First-principles data

a-HfO2 slab with 6.7 surface OH per nm², reaction O-[C3H9Si]* + Hf(NMe2)4 → O-Hf(NMe2)3* + [C3H9Si]NMe2 (Hf(NMe2)4 = tetrakis(dimethylamido)hafnium) at a full inhibitor layer of hexamethyldisilazane (bound by SiMe3(NHSiMe3) + H* → SiC3H9* + SiC3H11N; 2.5 per nm²), lateral cell area 1.19 nm², under 10 Pa of gas by transition-state theory on ωB97M-V//r2SCAN+rVV10 (remark: not checked against measurements; an unconfirmed saddle; one patch of a glass that a learned potential made; other bonds change too; with estimated vibrations) -> log10 of the net rate per site in s⁻¹ at 150 °C, ignoring competing reactions -17.5, log10 of the net rate per site in s⁻¹ at 250 °C, ignoring competing reactions -15.7, log10 of the net rate per site in s⁻¹ at 350 °C, ignoring competing reactions -14.4
adsorbate-free Cu2O(111), ordered monolayer of the carboxylic acid C5H10O2 (R-COOH → RCOO* + H*, R = butyl, H* on a surface anion) by optB88-vdW on rev-vdW-DF2 geometries (remark: this kind of calculation missed its lab check; a non-stoichiometric surface may be more stable; at one density or more, not every molecule is bonded to the surface; at one density or more, protons moved, so the layer isn't quite the equation's product; at one density or more, includes a rearrangement of the surface) -> optimal packing density in terms of energy per molecule, comparing 3.23 and 4.84 3.23 molecules/nm²
the gas-phase abstraction SiH3Cl + H → SiH3 + HCl by ωB97X-D3(BJ) -> distance between the Si and Cl atoms of the reacting bond in the first reactant 2.05 Å, MBO of the reacting Si–Cl bond in reactant 1 1.13, net charge on the Si atom in reactant 1 by Hirshfeld partitioning 0.34 e
Al3Sc(111), Al/Sc-terminated: CH* → C* + H* by harmonic transition-state theory on rev-vdW-DF2 (remark: this method missed its lab check on barriers; an adsorbed atom has sunk below the surface) -> log10 k_b (s⁻¹ per site, unit coverages) at 300 °C -2.3
gaseous SiH(NHtBu)2⁻, singlet, anion of: bis(tert-butylamido)hydridosilicon by ωB97X-D3(BJ) -> distance from central Si to ligand H 1.542 Å, length of the shortest bond between central Si and ligand N 1.807 Å, largest Si–N separation between centre and ligand 1.845 Å, smallest hydrogen–silicon–nitrogen angle 92 degrees, maximum H-Si-N angle 99 degrees, N-Si-N bond angle 105 degrees
hydroxylated (0001) surface of α-Al2O3 at a bridging OH coverage of 15.3 nm⁻², band of the O-H stretch of OH bonded to two Al (the lower in wavenumber of 2 such; 3 modes per cell) at the reacting site before the step O-H* + MoF6 → O-MoF5* + HF, simulation cell of 1.4 nm² by rev-vdW-DF2 (remark: not checked against measurements) -> integrated IR absorption intensity per cell, polarised along the surface normal 19 km/mol
hybrid organosilica glass (SiCOH) with CH2 substituted for one in four bridging oxygens (simulation cell Si32C16O48H32), reaction Si-O + NH3 → Si-NH2 + H-O of one molecule with one Si-O bond, at a typical Si–O–Si linkage of 144°, breaking bond 1.62 Å, target Si bonded to 4 O, leaving O to 2 Si by transition-state theory on r2SCAN+rVV10 (remark: not checked against measurements; the glass is a bond-switching model; may be several orders of magnitude too high; no tunnelling or back reaction) -> base-10 logarithm of the unimolecular rate constant in s⁻¹ for reaction of the pre-reactive complex at 25 °C -22.9, log₁₀ k_eff (effective rate per bond in s⁻¹, equilibrium with 1 bar gas, 25 °C) -28.0
CHCHCHCHCHCH adsorbed on the Mo (110) facet by optB88-vdW//rev-vdW-DF2 (remark: the same calculation in rev-vdW-DF2 missed its lab check) -> E_f (vs. CH4(g), H2(g)) 3.86 eV
CH3CH2CH2* dissociation to CH3CHCH2* + H* on Si-terminated RhSi(011), a MnP-type structure indexed with b < a < c by harmonic transition-state theory on rev-vdW-DF2 (remark: this method missed its lab check on barriers) -> lg(k_fwd/s⁻¹) at 200 °C 2.0, lg(k_fwd/s⁻¹) at 300 °C 4.0, lg(k_fwd/s⁻¹) at 400 °C 5.5, log10 k_b (s⁻¹ per site, unit coverages) at 300 °C 9.1
ZrO2 [Pca21], Cl on O's site, on the 4a site with 3 Zr + 1 O neighbours at a mean 2.23 Å by HSE06 (remark: this charge state isn't settled) -> nearest-neighbour distance d_NN of Cl (neighbour: Zr), charge -2 2.43 Å, Cl displacement from the ideal lattice site, charge state -2 0.25 Å, nearest-neighbour distance d_NN of Cl (neighbour: Zr), charge -3 2.43 Å, Cl displacement from the ideal lattice site, charge state -3 0.26 Å
thermal ALD of RuSi on Ru/Si-terminated CsCl-type RuSi(110) from Ru(dmbd)(CO)3, then SiH2I2, doses: 10 Pa for 2 s then 100 Pa for 10 s, with 5 s purges, dmbd: 2,3-dimethylbutadiene by a mean-field microkinetic model on rev-vdW-DF2 (worse than guessing on published processes) (remark: this model missed its lab check; growth from the precursor alone may be false; the model has no sink for the precursor's carbon, so any that stays limits growth; some by-products' volatility is assumed; no growth of RuSi, with solid SiC favoured; that may be false, as this functional puts deposition too far uphill) -> net areal density of Ru atoms added per cycle at 100 °C 0.00 atoms/nm², net areal density of Si atoms added per cycle at 100 °C 0.00 atoms/nm²
ZrRhGe [Pnma], r2SCAN structure, axes b < a < c by r2SCAN + spin-orbit coupling + Boltzmann transport with a constant mean free path (remark: the same calculation in r2SCAN missed its lab check) -> 1/(e·abs(mean R_H)) at 295 K 7.32 ×10²² cm⁻³, μ_Hall/ℓ (T = 295 K, MFP ℓ in nm) 0.491 cm² V⁻¹ s⁻¹